Simulation summary

We ran harmonic transition-state theory on r2SCAN+rVV10//rev-vdW-DF2 on CH3C(C)CH3(ads) → CH3C(C)CH2(ads) + H(ads) on the Ru(10-11) surface (remark: the same calculation in rev-vdW-DF2 missed its lab check on barriers) and found that its log10 of the forward rate constant in s⁻¹ at 200 °C is 11.0, its log10 of the forward rate constant in s⁻¹ at 300 °C is 11.2, its log10 of the forward rate constant in s⁻¹ at 400 °C is 11.4 and its log₁₀(k_−1/s⁻¹), reverse step, per site with θ = 1 for each reacting adsorbate, T = 300 °C is 4.9.
We ran harmonic transition-state theory on optB88-vdW//rev-vdW-DF2 on scission of surface-bound Al(CH3)I into surface-bound AlI and CH3 on Mo(110) (remark: the same calculation in rev-vdW-DF2 missed its lab check on barriers; an adsorbate has partly split; a pose with a barely broken bond is lower; no saddle, as the path falls straight to the products) and found that its log10 of the forward rate constant in s⁻¹ at 200 °C is -0.3, its log10 of the forward rate constant in s⁻¹ at 300 °C is 1.8 and its log10 of the forward rate constant in s⁻¹ at 400 °C is 3.2.
We ran harmonic transition-state theory on optB88-vdW//rev-vdW-DF2 on the reaction Co(cyclo[CCHCHCHCH])(CO)2* → Co(CO)2* + cyclo[CCHCHCHCH]* on Co(0001) (remark: the same calculation in rev-vdW-DF2 missed its lab check on barriers) and found that its log10 of the forward rate constant in s⁻¹ at 200 °C is 4.0, its log10 of the forward rate constant in s⁻¹ at 300 °C is 5.5, its log10 of the forward rate constant in s⁻¹ at 400 °C is 6.6 and its log₁₀(k_−1/s⁻¹), reverse step, per site with θ = 1 for each reacting adsorbate, T = 300 °C is 10.0.
When the reaction cyclo[C(CH2CH3)(SiH2)CHCHCHCH]* → cyclo[C(CH2CH3)(SiH)CHCHCHCH]* + H* on Ni/Si-terminated NiSi(010) (axes b < a < c) is calculated with harmonic transition-state theory on optB88-vdW//rev-vdW-DF2 (remark: the same calculation in rev-vdW-DF2 missed its lab check on barriers), the log10 of the forward rate constant in s⁻¹ at 200 °C is 10.5, the log10 of the forward rate constant in s⁻¹ at 300 °C is 11.0, the log10 of the forward rate constant in s⁻¹ at 400 °C is 11.4 and the log₁₀(k_−1/s⁻¹), reverse step, per site with θ = 1 for each reacting adsorbate, T = 300 °C is 8.8.
When HN(CH3)2* → N(CH3)2* + H* on the Si-terminated NbSi2(10-12) surface is calculated with harmonic transition-state theory on r2SCAN+rVV10//rev-vdW-DF2 (remark: the same calculation in rev-vdW-DF2 missed its lab check on barriers), the log10 of the forward rate constant in s⁻¹ at 200 °C is 5.1, the log10 of the forward rate constant in s⁻¹ at 300 °C is 6.5, the log10 of the forward rate constant in s⁻¹ at 400 °C is 7.5, the log₁₀(k_−1/s⁻¹), reverse step, per site with θ = 1 for each reacting adsorbate, T = 300 °C is 0.3 and the log10 of the reactive uptake coefficient per gas-surface collision at T = 300 °C is -0.3.
We ran harmonic transition-state theory on optB88-vdW//rev-vdW-DF2 on CH3F* dissociation to CH3* and F* on the Mo/N termination of β-Mo2N(001) (remark: the same calculation in rev-vdW-DF2 missed its lab check on barriers) and found that its log10 of the forward rate constant in s⁻¹ at 200 °C is 5.1, its log10 of the forward rate constant in s⁻¹ at 300 °C is 6.2, its log10 of the forward rate constant in s⁻¹ at 400 °C is 7.0, its log₁₀(k_−1/s⁻¹), reverse step, per site with θ = 1 for each reacting adsorbate, T = 300 °C is -10.3 and its log10 of the reactive uptake coefficient per gas-surface collision at T = 300 °C is -4.5.
When the reaction ZnCl2* → ZnCl* + Cl* on Rh(111) precovered with 11.9 Zn per nm² (1.01 nm² cell) is calculated with harmonic transition-state theory on rev-vdW-DF2 (remark: this method missed its lab check on clean surfaces' barriers; the surface itself rearranges; an adsorbed state may be short-lived), the log10 of the forward rate constant in s⁻¹ at 200 °C is 12.2, the log10 of the forward rate constant in s⁻¹ at 300 °C is 12.2 and the log10 of the forward rate constant in s⁻¹ at 400 °C is 12.2.
We ran harmonic transition-state theory on rev-vdW-DF2 on the reaction AlF3* → AlF2* + F* on Ir(111) (remark: this method missed its lab check on barriers) and found that its log10 of the forward rate constant in s⁻¹ at 200 °C is 1.6, its log10 of the forward rate constant in s⁻¹ at 300 °C is 3.6, its log10 of the forward rate constant in s⁻¹ at 400 °C is 5.0, its log₁₀(k_−1/s⁻¹), reverse step, per site with θ = 1 for each reacting adsorbate, T = 300 °C is 11.9 and its log10 of the reactive uptake coefficient per gas-surface collision at T = 300 °C is -2.5.
When the elementary step SiHOC(CH3)(CHC(CH3)(O))* → acac* + SiH* over the Co/Si-terminated CoSi(100) slab (acac: acetylacetonate) is calculated with harmonic transition-state theory on optB88-vdW//rev-vdW-DF2 (remark: the same calculation in rev-vdW-DF2 missed its lab check on barriers; the barrier may be too low, as DFT didn't follow the whole path), the log10 of the forward rate constant in s⁻¹ at 200 °C is 2.4, the log10 of the forward rate constant in s⁻¹ at 300 °C is 4.4, the log10 of the forward rate constant in s⁻¹ at 400 °C is 5.8 and the log₁₀(k_−1/s⁻¹), reverse step, per site with θ = 1 for each reacting adsorbate, T = 300 °C is 6.7.
We ran harmonic transition-state theory on r2SCAN+rVV10//rev-vdW-DF2 on cyclo[CH(SiI3)CHCHCHCH](ads) → Cp(ads) + SiI3(ads) on the mixed Ru/Si-terminated (110) surface of CsCl-structured RuSi (remark: the same calculation in rev-vdW-DF2 missed its lab check on barriers) and found that its log10 of the forward rate constant in s⁻¹ at 200 °C is 4.5, its log10 of the forward rate constant in s⁻¹ at 300 °C is 6.1, its log10 of the forward rate constant in s⁻¹ at 400 °C is 7.3, its log₁₀(k_−1/s⁻¹), reverse step, per site with θ = 1 for each reacting adsorbate, T = 300 °C is -8.0 and its log10 of the reactive uptake coefficient per gas-surface collision at T = 300 °C is -0.1.
We ran harmonic transition-state theory on optB88-vdW//rev-vdW-DF2 on the reaction Ta(CH3C(CH2)(CH3)N)(N(CH3)2)3* → Ta(N(CH3)2)3* + CH3C(CH2)(CH3)N* on Si-terminated TaSi2(10-12) (remark: the same calculation in rev-vdW-DF2 missed its lab check on barriers; the barrier may be far too high, as the path may not begin at the reactant's lowest pose) and found that its log10 of the forward rate constant in s⁻¹ at 200 °C is -10.0, its log10 of the forward rate constant in s⁻¹ at 300 °C is -6.2, its log10 of the forward rate constant in s⁻¹ at 400 °C is -3.5 and its log₁₀(k_−1/s⁻¹), reverse step, per site with θ = 1 for each reacting adsorbate, T = 300 °C is -18.4.
When CHCHCO(ads) → CCHCO(ads) + H(ads) on the Ni(111) surface is calculated with harmonic transition-state theory on RPBE//rev-vdW-DF2, the log10 of the forward rate constant in s⁻¹ at 200 °C is 6.1, the log10 of the forward rate constant in s⁻¹ at 300 °C is 7.3, the log10 of the forward rate constant in s⁻¹ at 400 °C is 8.2 and the log₁₀(k_−1/s⁻¹), reverse step, per site with θ = 1 for each reacting adsorbate, T = 300 °C is 8.0.